DFT results

compound & space group & theory & volume [Å³/atom] \\
\hline
TiMoGa$_6$ & P4/mmm, tetragonal & DFT (r2SCAN) & 15.1 \\
Y$_2$Mn$_7$B$_3$ & P6/mmm, hexagonal & DFT (r2SCAN) & 13.3 \\
Bi$_2$Ga$_2$Al$_2$O$_9$ & Pbam, orthorhombic & DFT (r2SCAN) & 12.6 \\
NaTcRhP$_2$ & I$\bar{4}$m2, tetragonal & DFT (r2SCAN) & 15.7 \\